First-principles data

Nb₃O₆Ti [R3̄] was studied in phonons at Γ and the response to a field (r2SCAN), where its AMSET input static dielectric constant ε_0 equals 22.3 and its ħω_po equals 60 meV. CaMgGeO4 [Pnma] was studied in phonons at Γ and the response to a field (r2SCAN+rVV10), where its AMSET input static dielectric constant ε_0 equals 7.3 and its ħω_po equals 68 meV. Within phonons at Γ and the response to a field (r2SCAN+rVV10), CdI2-type SiS2 [P-3m1] (temperature: 300, bands: hse06, carriers: holes, doping: 19) is found to have an AMSET input static dielectric constant ε_0 of 10.7 and a ħω_po of 62 meV. Within phonons at Γ and the response to a field (r2SCAN), SrV2O6 [Pnma] is found to have an AMSET input static dielectric constant ε_0 of 15.6 and a ħω_po of 51 meV. O₃SiSn [R3̄] was studied in phonons at Γ and the response to a field (r2SCAN+rVV10), where its AMSET input static dielectric constant ε_0 equals 9.3 and its ħω_po equals 73 meV. Cu2BeSnS4 [I-42m] was studied in phonons at Γ and the response to a field (r2SCAN), where its AMSET input static dielectric constant ε_0 equals 11.4 and its ħω_po equals 40 meV. Within phonons at Γ and the response to a field (r2SCAN+rVV10), BBa₃O₃Sb [P6₃/mmc] (temperature: 900, bands: hse06, carriers: holes, doping: 19) is found to have an AMSET input static dielectric constant ε_0 of 12.6 and a ħω_po of 29 meV. BeCu₂GeS₄ [I4̄] (temperature: 600, bands: hse06, carriers: holes, doping: 19) was studied in phonons at Γ and the response to a field (r2SCAN), where its AMSET input static dielectric constant ε_0 equals 9.8 and its ħω_po equals 48 meV. In₂S₈Zn₅ [I4̄m2] was studied in phonons at Γ and the response to a field (r2SCAN), where its AMSET input static dielectric constant ε_0 equals 9.4 and its ħω_po equals 33 meV. 1T-Se₂Sn [P3̄m1] (temperature: 600, carriers: holes, doping: 19) was studied in phonons at Γ and the response to a field (r2SCAN+rVV10), where its AMSET input static dielectric constant ε_0 equals 16.6 and its ħω_po equals 27 meV. Within phonons at Γ and the response to a field (r2SCAN), S₂Sc₂Se [Immm] is found to have an AMSET input static dielectric constant ε_0 of 18.4 and a ħω_po of 43 meV. InNaO₂ [R3̄m] was studied in phonons at Γ and the response to a field (r2SCAN), where its AMSET input static dielectric constant ε_0 equals 9.7 and its ħω_po equals 64 meV.